Simulation summary

## CdHg2Zn2Te5 (space group Imm2, #44)
PBE results
energy of mixing ΔE_mix (reference states: Cd3Zn2Te5 and Hg3Zn2Te5, both in space group Imm2): 1.321 meV per atom